compound, symmetry, case, observed, functional, remark, result
orthorhombic Cl₄F₄K₃Rb, Amm2, -, -, DFT-PBEsol, -, mean high-frequency relative permittivity 2.648; orientationally averaged refractive index in the long-wavelength limit 1.627
InGaAlBSb4, I-4, -, -, DFT-r2SCAN, doubtful, mean high-frequency relative permittivity 13.95; orientationally averaged refractive index in the long-wavelength limit 3.735
Ba2SnF8, C2/m, -, -, DFT-PBEsol, -, mean high-frequency relative permittivity 2.271; orientationally averaged refractive index in the long-wavelength limit 1.507
monoclinic O₂S₃Sb₂Sr₂, C2/m, +2.4% equibiaxial strain in (001), -, DFT-PBEsol, doubtful, mean high-frequency relative permittivity 9.108; orientationally averaged refractive index in the long-wavelength limit 3.018
monoclinic CdORb₂Se₂Zn, Cm, -, -, DFT-PBEsol, -, mean high-frequency relative permittivity 5.055; orientationally averaged refractive index in the long-wavelength limit 2.248
orthorhombic AgAlSTe, I2₁2₁2₁, -, -, DFT-r2SCAN, -, mean high-frequency relative permittivity 6.463; orientationally averaged refractive index in the long-wavelength limit 2.542
Cs2TeS2, Cmc21, -, -, DFT-r2SCAN, -, mean high-frequency relative permittivity 4.372; orientationally averaged refractive index in the long-wavelength limit 2.091
orthorhombic GeLi₂N₂O₂Zr, Pmm2, -, -, DFT-PBEsol, doubtful, mean high-frequency relative permittivity 6.625; orientationally averaged refractive index in the long-wavelength limit 2.574
monoclinic Cd₃MgS₃Se, Pm, -, -, r2SCAN+D3(BJ)-ATM, -, mean high-frequency relative permittivity 5.135; orientationally averaged refractive index in the long-wavelength limit 2.266
monoclinic HfMg₂O₄, C2/m, -2.25% equibiaxial strain in (100), -, r2SCAN+D3(BJ), -, mean high-frequency relative permittivity 3.203; orientationally averaged refractive index in the long-wavelength limit 1.790
trigonal sodium fluorotitanate (Na₂TiF₆), P3̄1m, -, "Na2TiF6 (P321): refractive index 1.419 (at 589 nm, middle principal value)", DFT-PBEsol, -, mean high-frequency relative permittivity 2.240; orientationally averaged refractive index in the long-wavelength limit 1.497; signed birefringence (nε − nω) 0.014
rhombohedral CuS₂Sc, R3m, -, -, EV93, -, mean high-frequency relative permittivity 9.392; orientationally averaged refractive index in the long-wavelength limit 3.065
rhombohedral La₂O₆ScY, R3, -, -, DFT-PBEsol, -, mean high-frequency relative permittivity 4.636; orientationally averaged refractive index in the long-wavelength limit 2.153; signed birefringence (nε − nω) -0.047
trigonal GaO₆PS, P312, -, -, DFT (LDA), doubtful, mean high-frequency relative permittivity 7.201; orientationally averaged refractive index in the long-wavelength limit 2.683
CdZn4Se4Te, Cm, -, -, DFT-PBEsol, doubtful, mean high-frequency relative permittivity 7.995; orientationally averaged refractive index in the long-wavelength limit 2.828
SrZn2F6, C2/m, -, -, r2SCAN+D3(BJ)-ATM, -, mean high-frequency relative permittivity 2.150; orientationally averaged refractive index in the long-wavelength limit 1.466
monoclinic Ca₅S₂Se₄Sr, C2/m, -, -, DFT-r2SCAN, -, mean high-frequency relative permittivity 4.867; orientationally averaged refractive index in the long-wavelength limit 2.206
monoclinic Be₂MgSe₃, Cc, -, -, DFT-PBEsol, -, mean high-frequency relative permittivity 5.753; orientationally averaged refractive index in the long-wavelength limit 2.399
trigonal BrHOSr, P3m1, -, -, DFT (LDA), -, mean high-frequency relative permittivity 3.253; orientationally averaged refractive index in the long-wavelength limit 1.804; signed birefringence (nε − nω) -0.056
monoclinic O₁₂Se₃Te, P2, +3% [001]/[010] shear strain, -, DFT-PBEsol, doubtful, mean high-frequency relative permittivity 5.065; orientationally averaged refractive index in the long-wavelength limit 2.251
ScPOTeSe2, P1, on the lattice of AlPOTeSe2, -, DFT-PBEsol, doubtful, mean high-frequency relative permittivity 9.061; orientationally averaged refractive index in the long-wavelength limit 3.010
RbPbTlBr6, P312, +0.75% biaxial strain in the (11-20) plane, -, DFT-PBEsol, -, mean high-frequency relative permittivity 3.682; orientationally averaged refractive index in the long-wavelength limit 1.919
monoclinic aluminium niobate, -, -, -, r2SCAN+D3(BJ), -, mean high-frequency relative permittivity 3.915; orientationally averaged refractive index in the long-wavelength limit 1.979
monoclinic silicon dioxide (SiO₂), P2₁/c, +1.5% equibiaxial strain in (100), "unstrained SiO2 (amorphous): electronic permittivity 2.25, refractive index 1.46 (glass)", r2SCAN+D4, -, mean high-frequency relative permittivity 2.143; orientationally averaged refractive index in the long-wavelength limit 1.464